S on As's site with added H near the interface of Al2O3 on As-terminated In0.5Ga0.5As(001), 4.0 Å into the In0.5Ga0.5As from interface 1, the upper As-terminated (001) face of In0.5Ga0.5As against Al2O3 | DFT-HSE06 (remark: one site in one model; one charge is only metastable; this method missed its lab check) | +1/0 CTL relative to the In₀.₅Ga₀.₅As VBM: -0.36 eV
ZrCp(NMe2)3 adsorbed on Ge(100)-(2×1), with one H on each dimer atom, coverage 0.78 per nm², reacted: ZrC11H24N3 (with H from the surface, on Ge) | r²SCAN+rVV10 (remark: not checked against measurements; other products may be lower) | adsorption energy with surface reaction, referenced to the gas-phase molecule (exothermic negative): -1.01 eV
amorphous Ga-Zn oxide (Ga:Zn = 1:2), Zn atom (bonded to 4 O; 3.25 Å from the defect) at an O vacancy holding one H (charge +1; as H on metal; the missing O was bonded to 1 Ga and 3 Zn; nearest metals Zn at 1.7 Å, Zn at 2.3 Å, Zn at 2.5 Å, Zn at 2.6 Å and Ga at 3.3 Å) | DFT-r2SCAN (remark: such values missed their lab check; a learned potential made the glass; includes a lasting rearrangement of the glass) | nuclear quadrupole coupling constant C_Q of ⁶⁷Zn: -14.0 MHz | EFG asymmetry parameter η: 0.40
HF + Si(OH)₃(SiH₂SiH₃) → SiF(OH)₃ + Si₂H₆ (in water), undissociated molecules at 1 mol/L in pure water, no explicit solvent | DLPNO-CCSD(T)/CBS//B3LYP-D4 plus ωB97M-V/SMD solvation (remark: checked against only a few measurements; the continuum hydrates HF too weakly) | Gibbs free energy change for the reaction at 25 °C: -158.2 kJ/mol
amorphous mixed oxide of indium, gallium and zinc in the atomic proportions 10:1:1, O atom (neighbours In at 2.10 Å (which has 4 O), In at 2.11 Å (6 O), In at 2.12 Å (5 O), Zn at 2.49 Å (5 O); 3.54 Å from the defect) at an O vacancy holding one H (charge 0; as H on metal; the missing O was bonded to 2 In and 1 Ga; nearest metals In at 2.1 Å, Ga at 2.2 Å, In at 2.4 Å, Zn at 3.8 Å and In at 3.9 Å) | DFT-r2SCAN (remark: a learned potential made the glass; it may ionize in a larger cell; this form is never the stable one in HSE06) | integrated s spin density within the atom's PAW sphere: 0.005 electrons | np↑ − np↓ within the atomic PAW sphere: 0.062 electrons
reaction 2 MoOCl4(g) + 21/2 SiH2Cl2(g) → MoSi2(s) + MoO2Cl2(g) + 3/2 SiCl4(g) + 7 SiHCl3(g) + 7 H2(g) | r²SCAN+rVV10//rev-vdW-DF2 (remark: this method missed its lab check, putting depositions too far uphill) | reaction energy without zero-point or thermal corrections: -6.06 eV | free energy change of the reaction at 200 °C, 1 bar of each gas: -7.78 eV | free energy change of the reaction at 300 °C, 1 bar of each gas: -8.07 eV | free energy change of the reaction at 400 °C, 1 bar of each gas: -8.39 eV
4H-SiC (P6₃mc), Ti_Si-Be_Si complex, 4H polytype, charge 0, spin 1, on the hexagonal site of Si and the quasi-cubic site of Si, about Cs symmetry, nucleus: Si with 4 C at 1.87 to 1.90 Å, 1.87 Å from the atom with the most spin, mean of 2 alike | PBEsol on HSE06 geometries | atomic spin population (Voronoi partitioning): 0.013 electrons
lone gallium adatom on suspended monolayer 1H-MoSe₂ with one Mo and three of its coordinating Se atoms missing, cut from the upper surface | rev-vdW-DF2 on r²SCAN+rVV10 geometries (remark: not checked against measurements; leaving the opening costs more) | through-plane migration barrier across the sheet from the deepest site: 0.62 eV